First-principles data

crystal  system  theory  remark  core-level V 2p3/2 binding energy (from the vacuum level of the adsorbate-free surface, calibrated to one measured line) [eV]
(101) face of alpha-cristobalite SiO₂ carrying 4.9 hydroxyls per square nanometre as single silanols  V atom (in ClHO2V; bonded to 2 O and Cl, and to O of the surface) of the adsorbed product of the step O-VOCl2* + H2O → O-VOCl(OH)* + HCl (earlier: VOCl3 binds at O-H and loses Cl as HCl), coverage 0.61 per nm²  HSE06 ΔSCF on r2SCAN+rVV10 geometries  its lab check passed, but had no case like this; its calibration, in a metal, may not carry over; the product may have lower forms; less sure, as electrons probably drifted into a level that the hole pulls down; less sure for a transition metal in a compound  523.66